First-principles data

According to r2SCAN+rVV10, one Ca atom on substrate-free monolayer 1H-MoTe2 with an isolated O_Te point defect in the top Te sublayer (adatom site after deposition from below) has a Bader charge of Ca of 1.44 e and a shortest Ca-Te distance of 2.91 Å. At the r2SCAN level, substitutional Ca in cubic Ir in Fm-3m shows a Bader charge of Ca of 1.21 e, a magnetic moment of Ca of 0 μB, a relaxation volume of 5.8 Å³ and a shortest Ca-Ir distance of 2.77 Å.